At the HSE06 level, Al₂Ga₂N₃P (space group No. 160) shows a D(E) averaged from about 0.4 eV below to about 0.4 eV above E_F of 0.068 states/eV per atom.